{"formula": "Mg5Ca7Te4O24", "sg": "P1", "xc": "r2SCAN meta-GGA", "d_h [pC/N]": 0.8, "highest piezoelectric charge constant in shear [pC/N]": 6.2, "max. thickness-shear k² [%]": 2.0}